{"formula": "InO", "sg": "I4/mmm, No. 139", "case": "N incorporated on the O sublattice", "xc": "r²SCAN with HSE06 band edges", "remark": "further charges may be stable", "transition level above valence band (0/-1) [eV]": 0.47, "transition level below conduction band (0/-1) [eV]": 1.16}
{"formula": "chalcopyrite GaCuTe₂", "sg": "I4̄2d, No. 122", "case": "Si incorporated on the Ga sublattice", "xc": "HSE06", "remark": "further charges may be stable", "transition level above valence band (+1/-1) [eV]": 1.11, "transition level below conduction band (+1/-1) [eV]": 0.28}